Formula & Symmetry & System & Functional & Remark & Result & experimental value \\
\hline
Zn₃Be₂S₄Te & No. 160 & - & PET-OMAD-S (machine-learned potential) & - & G_Hill 37.18 GPa; aggregate Young's modulus Y (VRH) 95.62 GPa; elastic stiffness constant C11 125.3 GPa; elastic stiffness constant C12 52.82 GPa; elastic stiffness constant C13 41.61 GPa; elastic stiffness constant C33 147.3 GPa & - \\
Sn₄Si₃ & No. 160 & (0001) in-plane biaxial strain of +1% & r2SCAN & - & perpendicular strain ε_⊥ along the (0001) normal -0.464 % & - \\
PdFe₂Ti₃ & No. 123 & - & PET-OMat-S (machine-learned potential) & - & volume 13.9 Å³ per atom & - \\
BaLiH₃ & No. 221 & - & PBEsol+D3(BJ) & - & enthalpy of formation -0.66 eV per atom & - \\
Sn₂Zn₂GeO₈ & No. 12 & - & r2SCAN & doubtful & directional harmonic mean hole mass ⟨1/m_h*⟩⁻¹ 3.428 m0 & - \\
hcp Cu & - & (0001) in-plane biaxial strain of +4.5%, no out-of-plane cell relaxation & M11-L & - & DOS within ~0.2 eV of E_F 0.281 states/eV per atom; average band velocity magnitude at E_F 11.87 10⁵ m/s & - \\
PdRhO₂ & No. 166 & -1.6% [0001] uniaxial strain & PBEsol & - & volume 11.8 Å³ per atom & - \\
Ta2GaC & R-3m & - & PET-MAD-S 1.6 (machine-learned potential) & - & bulk modulus K 169 GPa & - \\
ZrPbO₃ & No. 167 & +1.5% shear, axes [1-100] and [0001] & r2SCAN & - & theoretical E_g 2.93 eV & - \\
rhombohedral NbKO₃ & - & (10-10) in-plane biaxial strain of -1% & LDA & - & one-third of the trace of the high-frequency dielectric tensor 5.600; isotropically averaged refractive index n(λ → ∞) 2.366 & unstrained NbKO3 (Amm2): electronic permittivity 4.69, refractive index 2.3 \\
NiAuRb₂F₆ & No. 225 & - & PBEsol & - & DOS within ~0.2 eV of E_F 0.127 states/eV per atom; electron spin polarization in an energy window around E_F 91.84 %; max. atomic spin moment m_s 1.012 Bohr magnetons & - \\
BiSc₃S₂ & No. 71 & - & rSCAN & doubtful: it includes the strain energy of another functional's geometry & enthalpy of formation -1.56 eV per atom & - \\
Pb₃MgS₄ & No. 12 & (001) in-plane biaxial strain of -1% & PBEsol & - & volume 23.4 Å³ per atom & - \\
Sn₃S₂SeTe₃ & No. 146 & - & r2SCAN & - & DOS within ~0.2 eV of E_F 0.189 states/eV per atom & - \\
YZr2Co4Zn & R-3m & - & MACE-MPA-0 (machine-learned potential) & doubtful: it relaxed to a cell whose proportions differ from the given one's by over 8% & enthalpy of formation -0.19 eV per atom & - \\
TiSn₄Se₈Te₂ & No. 156 & - & r2SCAN+rVV10 & - & density 5.821 g/cc; average nearest-neighbor distance ⟨d_NN⟩ 2.722 angstrom; a-axis lattice constant 3.830 angstrom; c 31.66 angstrom; mean bond length between the Sn site and its 6 nearest neighbours 2.763 angstrom & - \\